Calculated properties

r2SCAN+rVV10 run on clean wurtzite ZnO(101̄0), O atom (bonded to C, and to Zn of the surface) of intact adsorbed HCOOH, coverage 0.75 per nm² (remark: at best metastable, as a reacted form is lower) finished: O-C bond distance = 1.31 Å, d(O–Zn_surf) = 1.97 Å, height along the surface normal, measured from the adsorbate-free slab's topmost heavy atom = 1.4 Å
r2SCAN+rVV10 run on α-cristobalite SiO2(101) with 4.9 single silanols per nm², O atom (in a molecule with no bond to the surface; bonded to C; one of 6 alike) of intact adsorbed dicobalt hexacarbonyl tert-butylacetylene, coverage 0.61 per nm² finished: O-C bond distance = 1.14 Å, height along the surface normal, measured from the adsorbate-free slab's topmost heavy atom = 6.0 Å
r2SCAN+rVV10 run on clean monoclinic HfO₂(1̄11) slab, O atom (bonded to C and Si, and to Hf of the surface; one of 3 alike) of intact adsorbed Si(OEt)4, coverage 0.76 per nm² finished: O-C bond distance = 1.45 Å, O-Si bond distance = 1.75 Å, d(O–Hf_surf) = 2.27 Å, height along the surface normal, measured from the adsorbate-free slab's topmost heavy atom = 1.1 Å
r2SCAN+rVV10 run on bare (111)-oriented rhodium surface, O atom (in CH2O; bonded to C, and to 2 Rh of the surface) of the adsorbed product of the step OMe* → H2C=O* + H* (earlier: OMe is adsorbed alone), coverage 1.01 per nm² (remark: the product may have lower forms) finished: O-C bond distance = 1.38 Å, d(O–Rh_surf) = 2.14 Å, height along the surface normal, measured from the adsorbate-free slab's topmost heavy atom = 1.7 Å
r2SCAN+rVV10 run on bare (100)-oriented germanium surface with asymmetric dimers in a primitive (2×2) pattern, O atom (bonded to C and Al, and to Ge of the surface) of intact adsorbed AlMe2(OiPr), coverage 0.78 per nm² finished: O-C bond distance = 1.46 Å, O-Al bond distance = 1.87 Å, d(O–Ge_surf) = 1.93 Å, height along the surface normal, measured from the adsorbate-free slab's topmost heavy atom = 1.2 Å
r2SCAN+rVV10 run on β-Si3N4(0001) with 6.0 NH2 and 6.0 NH per nm², O atom (in a molecule with no bond to the surface; bonded to C; accepting an H bond from N) of intact adsorbed tBuCOOH, coverage 0.67 per nm² finished: O-C bond distance = 1.22 Å, acceptor···H separation in the H bond accepted from N–H = 2.14 Å, height along the surface normal, measured from the adsorbate-free slab's topmost heavy atom = 2.3 Å
PBEsol at r2SCAN's lattice run on cubic diamond (C), B–O defect pair (BC–OC), charge -2, C1 symmetry finished: length of the defect's O-C bond = 1.353 Å, length of the defect's B-O bond = 1.452 Å
r2SCAN+rVV10 run on bare (0001)-oriented titanium surface, O atom (in C2H5O; bonded to C, and to 3 Ti of the surface) of reacted EtOH (split into C2H5O (on Ti) and H (on Ti)), coverage 0.84 per nm² (remark: other products may be lower) finished: O-C bond distance = 1.45 Å, shortest adsorbate–surface O–Ti distance = 1.99 Å, longest O–Ti(surf) bond length = 2.14 Å, height along the surface normal, measured from the adsorbate-free slab's topmost heavy atom = 1.3 Å